Calculated properties

the reaction SiHCl2* → SiHCl* + Cl* on Si-terminated hexagonal MoSi2(10-11) was studied in harmonic transition-state theory on RPBE//rev-vdW-DF2, where its 200 °C forward rate constant, log10(k/s⁻¹) equals 11.4, its 300 °C forward rate constant, log10(k/s⁻¹) equals 11.5, its 400 °C forward rate constant, log10(k/s⁻¹) equals 11.6 and its log10 of the reverse rate constant in s⁻¹ at 300 °C, per site at unit coverages equals 7.0.
Within r²SCAN-D4//ωB97X-D3(BJ), the gas-phase oxidative addition Ir(hfac)(CO)2 + H2 → IrH2(hfac)(CO)2 (hfac: hexafluoroacetylacetonate) (remark: the same calculation in ωB97M-V missed its lab check on transition metals' reaction enthalpies) is found to have a reaction enthalpy ΔHr (298 K) of -7.2 kJ/mol.
Within PBEsol ΔSCF on HSE06 geometries, a C atom (bonded to 1 H at 1.09 Å and 3 Si at 1.87 to 1.92 Å; 0.9 Å into the 4H-SiC from the interface at the C face (000-1) of 4H-SiC) in a stack of nitrided SiO2 on the (0001) and (000-1) faces of 4H-SiC (remark: atoms' shifts narrowly missed their lab check; one small model of the interface) is found to have a ΔEB(C 1s) referenced to the average line position inside the 4H-SiC layer of 0.49 eV, an initial-state part of the C 1s XPS chemical shift, measured from the mean peak position inside the 4H-SiC of 0.14 eV and a final-state contribution to the C 1s core-level shift relative to the mean line inside the 4H-SiC of 0.35 eV.
Within r²SCAN+rVV10, Mo(CO)6 adsorbed on a full inhibitor layer of 1,2,4-triazole (bound by triazole + OH* → C2H2N3* + H2O; 3.4 per nm²), less one molecule per cell, on amorphous SiO2 with 4.1 OH per nm² (1.45 nm² cell) (remark: one patch of a glass that a learned potential made; the slab has a lower form) is found to have a shortest oxygen–hydrogen distance, from the molecule to an inhibitor of 2.48 angstrom, a height of the precursor Mo atom above the topmost heavy atom of the undisturbed layer of 0.4 angstrom and a Bader charge of the adsorbate of -0.02 e.
Ti2C (space group Fd-3m) (r2SCAN structure) was studied in hybrid DFT (HSE06), where its ballistic conductance per unit area across the (001) plane equals 0.259 ×10¹⁵ S/m², its ballistic conductance per unit area across the (110) plane equals 0.267 ×10¹⁵ S/m² and its ballistic conductance per unit area across the (111) plane equals 0.281 ×10¹⁵ S/m².
Within rev-vdW-DF2, vanadium on W's site in free-standing monolayer WSSe (Janus 2H) (remark: such values missed their lab check) is found to have a (0/-1) thermodynamic transition level above the valence band edge of 0.50 eV, a (0/-1) thermodynamic transition level below the conduction band edge of 1.24 eV and a (0/-1) transition level referenced to vacuum of -5.14 eV.
monoclinic (P21/c) ZrO2 with Sc on 6.25% of the cation sites and V on 6.25% of the cation sites (stress-free, one quasi-random Zr28Sc2V2O64 cell) was studied in r²SCAN+rVV10, where its average Born effective charge of Sc equals 4.03 e, its average Born effective charge of Zr equals 5.34 e, its average Born effective charge of V equals 5.60 e and its average Born effective charge of O equals -2.64 e.
A Ga atom (neighbours O at 1.89, 1.93, 1.99, 2.03, 2.05 and 2.11 Å; nearest metal Ga at 2.86 Å; 4.51 Å from the defect) at an O vacancy (charge +1; the missing O was bonded to 2 Ga and 1 Zn; nearest metals Ga at 1.7 Å, Ga at 1.8 Å, Zn at 2.0 Å, In at 3.7 Å and Zn at 3.8 Å) in amorphous InGaZnO4 (a-InGaZnO4) was studied in HSE06 on r²SCAN geometries (remark: not checked against measurements; a learned potential made the glass; this method's Ga and In couplings were 30 to 70% too small in two measured radicals; the isotropic part lacks core polarization; this form is never the stable one in HSE06), where its ⁶⁹Ga isotropic hyperfine coupling constant equals 38.0 MHz, its ⁶⁹Ga principal hyperfine coupling (smallest in magnitude) equals 36.6 MHz, its principal ⁶⁹Ga hyperfine coupling constant of intermediate magnitude equals 36.7 MHz and its principal ⁶⁹Ga HFCC (largest in magnitude) equals 40.7 MHz.
Within RPBE on rescaled r²SCAN geometries, a free-standing 1.16 nm thick (110) film of silver (space group Fm-3m, cubic) (thickness 8 ML, temperature 300 K, current direction [1-10]) (remark: not checked against measurements) is found to have a conductance per unit width in the ballistic limit of 13.7 G₀/nm, a ballistic Landauer conductance per cross-sectional area G/A of 0.891 ×10¹⁵ S/m², an area-normalized ballistic conductance relative to bulk of 1.03 and a conductivity relative to bulk at the same constant relaxation time of 0.988.
Within harmonic transition-state theory on r²SCAN+rVV10//rev-vdW-DF2, the loss of one I atom from adsorbed AlH2I to the Al/Co-terminated CoAl(110) surface, leaving AlH2* and I* (remark: the same calculation in rev-vdW-DF2 missed its lab check on barriers; the saddle is mainly another motion than the bond's breaking; the slab's lower magnetic state isn't used) is found to have a 200 °C forward rate constant, log10(k/s⁻¹) of 0.6, a 300 °C forward rate constant, log10(k/s⁻¹) of 2.5, a 400 °C forward rate constant, log10(k/s⁻¹) of 3.9, a log10 of the reverse rate constant in s⁻¹ at 300 °C, per site at unit coverages of 1.6 and a log10 of the reaction probability per gas-surface collision at 300 °C of 0.0.
Ir(PF3) adsorbed on Si-terminated IrSi(011) (axes b < a < c) was studied in rev-vdW-DF2, where its nearest surface Si distance from adsorbate Ir equals 2.28 angstrom, its nearest-neighbor distance from adsorbate Ir to surface Ir equals 2.65 angstrom, its intra-adsorbate Ir–P bond length equals 2.17 angstrom and its intra-adsorbate F–P bond length equals 1.58 angstrom.
A15 Nb3Ir (r2SCAN lattice parameters and atomic positions) was studied in hybrid DFT (HSE06), where its ρ₀ × λ, isotropic constant electron mean free path equals 16.5 ×10⁻¹⁶ Ω m².